Calculated properties

Compound  Symmetry  Case  Method  Remark  Result  experiment
LaPtGe  I41md  (110) surface, 6.0 Å film  GGA-PBEsol  -  density of states within about 0.2 eV of the Fermi energy 0.695 states/eV per atom  -
Sn2SeTe(11-20) surface  R-3m  film thickness 8.6 Å  GGA-PBE  -  VBM depth below vacuum 4.43 eV  -
AuCuAl2(100) surface  P2_1/m  film thickness 6.2 Å  DFT-LDA  -  density of states within about 0.2 eV of the Fermi energy 0.337 states/eV per atom  -
NaAgSc2TeSe3  Pmmm  -  PET-MAD-S 1.6 (machine-learned potential)  -  formation energy -1.29 eV per atom  -
Cu2Sb-type MnAlGe  -  -  GGA-PBEsol  -  magnetization M 0.58 Bohr magnetons per atom  saturation moment per atom = 0.567 μB (Cu2Sb type)
In2Ga2P3As  R3m  -  GGA-PBEsol  -  unit-cell parameter a 4.032 Å; c-axis lattice parameter 39.78 Å  -
Sb2Te3  Pnma  two-dimensional (2D) nanosheet, 2 ML  PBE+D3(BJ)  doubtful  effective mass of electrons 0.15 mₑ  -
HfZr3O8  Amm2  neutral V_Zr defect (site 2 of 2), relative to the pure elements, supercell of 24 atoms  SevenNet-l3i5 (machine-learned potential)  -  formation energy 15.59 eV  -
Sc2InN3  -  (001)-oriented slab, ≈10-Å-thick layer, film plane {110} in the underlying cubic frame  GGA-PBEsol  -  electron affinity χ 3.08 eV  -
In6Ga4P6SbAs3  Pm  -  GGA-PBE  -  average volume per atom 26.0 Å³/atom  -
HfZrSi2O8  I-4m2  Ga_Si defect (site 1 of 2), site fraction 1/6  MACE-MPA-0 (machine-learned potential)  -  substitution energy E_sub 5.06 eV  -
GeSn2SiO8  P3  -  MACE-MPA-0+D3(BJ) (machine-learned potential)  -  formation energy -1.90 eV per atom  -
InGaNSb(11-20) surface  P3m1  film thickness 7.8 Å  PBE+D4  -  calculated bandgap 0.20 eV  -
Ta2NbGe6  C222  -  optB88-vdW  doubtful: it includes the strain energy of another functional's geometry  formation energy -0.12 eV per atom  -
Ge6SiC  P3m1  Bi_Ge defect (site 5 of 6), site fraction 1/24  MACE-MPA-0 (machine-learned potential)  -  substitution energy E_sub 1.05 eV  -
Mg2SnSiO6  R3  Sb substituting for Si, 1 in 4  GGA-PBEsol  doubtful  substitution energy E_sub 5.54 eV  -